First-principles data

crystal, symmetry, case, method, remark, result
additional C atom in a-Ti35Al15N50, -, "single periodic cell, highest barrier point of the easiest cell-spanning diffusion path, surrounded by N at 1.90 Å and three Ti at 1.94, 2.15, 2.19 Å, static energies without ZPE", DFT (r2SCAN), not checked against measurements; for H in metallic glasses such barriers are mostly above the measured ones; a learned potential made the glass, "solution energy plus diffusion barrier per atom, from diamond 2.58 eV"
reaction MoHCp(CO)3* → MoHCp(CO)2* + CO* on Mo(110) precovered with 1.7 (Cp) per nm², -, supercell area of 1.75 nm², rev-vdW-DF2, this method missed its lab check on clean surfaces' barriers; an earlier saddle may be higher, energy of the activated complex relative to the reactant in the gas phase -5.51 eV
amorphous In-Ga-Zn oxide (In:Ga:Zn = 1:2:1), -, "O atom (bonded to 1 In and 2 Ga; 3.20 Å from the defect) at an O vacancy (charge 0; the missing O was bonded to 1 In and 2 Ga; nearest metals Ga at 1.4 Å, Ga at 1.5 Å, In at 3.3 Å, In at 3.4 Å and Ga at 3.5 Å)", HSE06 on r2SCAN geometries, such values missed their lab check; a learned potential made the glass; includes a lasting rearrangement of the glass, oxygen-17 quadrupolar coupling C_Q 5.37 MHz
amorphous Al2O3 with 7.2 OH per nm², -, "N atom (in C12H31MoN4; bonded to H, 2 C and Mo; donating an H bond to O) of reacted Mo(NtBu)2(NMe2)2 (turned into C12H31MoN4 (with H from the slab, on O)), coverage 0.45 per nm²", HSE06 ΔSCF on r2SCAN+rVV10 geometries, "its lab check passed, but had no case like this; one small patch, and a learned potential made the glass; the surface is metastable, as it has a lower form; other products may be lower", "N 1s core-level binding energy (CLBE, from the surface's pre-adsorption vacuum level, aligned to one measured peak) 405.18 eV"
"loss of one H atom from adsorbed CH3CH2OH to the Ru(0001) surface, leaving CH3CHOH* and H*, at a C2H5 precoverage of 4.9 per nm²", -, supercell area of 1.02 nm², harmonic transition-state theory on rev-vdW-DF2, "this method missed its lab check on clean surfaces' barriers; the layer has a lower arrangement that the search missed; the barrier may be too high, as the path starts above the reactants' lowest state; the search may have missed a lower arrangement of the layer", "lg(k_fwd/s⁻¹) at 200 °C 1.9; lg(k_fwd/s⁻¹) at 300 °C 3.7; lg(k_fwd/s⁻¹) at 400 °C 5.1; log10 of the backward rate constant in site⁻¹ s⁻¹ at 300 °C and unit coverages 6.2; log10 of the reactive sticking coefficient at 300 °C, neglecting site blocking by the layer -8.3"
O vacancy near the Al2O3/As-terminated In0.5Ga0.5As(001) interface, -, "d = 5.2 Å from interface 1 (upper As-terminated In0.5Ga0.5As(001)/a-Al2O3 interface) into amorphous Al2O3, coordinated by 3 Al", TASK, one site in one model; one charge is only metastable; not converged with the cell's size; a lower structure may be missing; the same calculation in HSE06 missed its lab check, (+2/+1) charge transition level above the VBM of In0.5Ga0.5As 0.93 eV
amorphous In-Ga-O with In:Ga = 3:1, -, "O atom (bonded to 4 In; 2.83 Å from the defect) at an O vacancy holding one H (charge +1; as H on metal; the missing O was bonded to 4 In; nearest metals In at 1.9 Å, In at 2.3 Å, In at 2.6 Å, In at 2.8 Å and In at 3.3 Å)", LAK on r2SCAN geometries, "such values missed their lab check; a learned potential made the glass; the sign means little, as η is near 1", oxygen-17 quadrupolar coupling C_Q 3.23 MHz
"Si0.5Ge0.5(100), with OH on each dimer's Si and H on its Ge, on alternate sides of the row", -, "band of the O-H stretch of hydrogen-bonded OH bonded to Si (2 modes per cell) at the reacting site after the step O-H* + MoO2Cl2 → O-MoO2Cl* + HCl, 1.2 nm² surface cell", DFT-PBEsol, not checked against measurements; one random arrangement of the alloy; the product may have lower forms, infrared intensity per cell for polarization perpendicular to the surface 43 km/mol
diffusion of the pair of substitutional In and a vacancy on Al sites in bulk L12 Al3Sc, -, -, RPBE, not checked against measurements, migration energy (E_m) 0.99 eV
"silicon (100) surface, initially bare with p(2×2) buckled dimers, with 0.8 × 10¹⁴ S atoms/cm² adsorbed", -, 1.18 nm² supercell, r2SCAN+rVV10, this method missed its lab check on level shifts, ΔE_vac vs. the unmodified surface (referenced to the potential deep in the slab) 0.05 eV
bare amorphous InGaZnO4, -, "surface Ga atom (bonded to 3 O, and to N of the adsorbate; 1.1 Å below the adsorbate-free surface's top heavy atom) beside the adsorbed product of the step Hf(NMe2)3* → Hf(NMe2)2* + NMe2* (earlier: Hf(NMe2)4 dissociates at its bond to NMe2), coverage 0.86 per nm²", r2SCAN on r2SCAN+rVV10 geometries, "one small patch, and a learned potential made the glass; the product may have lower forms", "Ga Bader charge (ground state) 1.83 e; final-state partial charge on Ga from Bader analysis, including the charge of the core hole 2.19 e"
MoSi2, I4/mmm, "free-standing 2.94 nm thick (110) film, 13 atomic layers, with 5.6 O atoms/nm² adsorbed in an ordered layer on the top face", RPBE on rescaled r2SCAN geometries, not checked against measurements, "E_ads per O atom (vs. ½ O2, negative = exothermic, ZPE excluded) -2.80 eV"
"Ce-doped MgZnO2 (Pmc2₁), 6.25% Ce_Zn, 1.3×10²¹ cm⁻³", -, "neutral dopants arranged periodically in an ordered alloy, fixed undoped r2SCAN cell, without spin-orbit interaction", LAK on r2SCAN geometries, not checked against measurements, "root-mean-square matrix element for electron scattering by dopants, multiplied by the cell volume, at wavevector transfer 0.74 Å⁻¹ and 1.26 eV from the band edge 41 eV Å³"
clean GaAs(110) slab, -, "O atom (bonded to H and C) of intact adsorbed HCOOH, θ = 0.74 nm⁻²", r2SCAN on r2SCAN+rVV10 geometries, "less sure, as electrons probably drifted into a level that the hole pulls down", "final-state partial charge on O from Bader analysis, including the charge of the core hole -0.79 e; adsorbate's uptake of Bader electrons in response to core ionisation (overstates the charge transfer) 0.43"
alpha-quartz O2Si, -, "interstitial H neighboring N replacing O, spin state with total moment 1 μB for defect charge +1 and 0 μB for defect charge 0", DFT (r2SCAN), -, ΔQ (+1/0) 1.74 amu^½ Å; largest atomic displacement between the +1 and 0 charge states 0.16 Å
amorphous Ga-Zn-O with Ga:Zn = 5:1, -, "O atom (bonded to 3 Ga; 3.40 Å from the defect) at an O vacancy (charge 0; the missing O was bonded to 3 Ga; nearest metals Ga at 1.5 Å, Ga at 1.7 Å, Ga at 2.4 Å, Ga at 3.1 Å and Ga at 3.4 Å)", DFT (r2SCAN), such values missed their lab check; a learned potential made the glass, oxygen-17 quadrupolar coupling C_Q 5.72 MHz; asymmetry parameter of the nuclear quadrupole interaction 0.52